DFT results

Task: estimate the DFT-PBEsol result for Tc3Re (Pm-3n).
Answer: formation energy 0.12 eV/atom

Task: estimate the DFT (r2SCAN) result for RuIn2O6 (P-31m).
Answer: formation energy -1.26 eV/atom

Q: What does r2SCAN+rVV10 give for Ruddlesden-Popper Zr2Ba3S7 (P42/mnm)?
A: The formation energy is -2.21 eV/atom.

Q: What does r2SCAN+U give for MoHfO4 (P4/mmm)?
A: The formation energy is -2.92 eV/atom.

Q: What does DFT (r2SCAN) give for HfCrN (P4/nmm)?
A: The formation energy is -1.21 eV/atom.

Task: estimate the DFT (r2SCAN) result for ZrSr3Se5 (Fmmm).
Answer: formation energy -2.07 eV/atom

Q: What does DFT (r2SCAN) give for Nb3InBi (P4/nmm)?
A: The formation energy is -0.06 eV/atom.

Task: estimate the DFT (r2SCAN) result for In2Co5FeN2 (I4/mmm).
Answer: formation energy -0.01 eV/atom

Task: estimate the r2SCAN+rVV10 result for Bi2SnAgRb (Pnma).
Answer: formation energy -0.16 eV/atom

Q: What does DFT (r2SCAN) give for V2LaLi2O6 (P4/mmm)?
A: The formation energy is -2.80 eV/atom.

Task: estimate the DFT (r2SCAN) result for VTiAs2 (P21/m) (spin-restricted).
Answer: formation energy -0.76 eV/atom

Task: estimate the r2SCAN+rVV10 result for RuTi2O7 (P21/c).
Answer: formation energy -2.35 eV/atom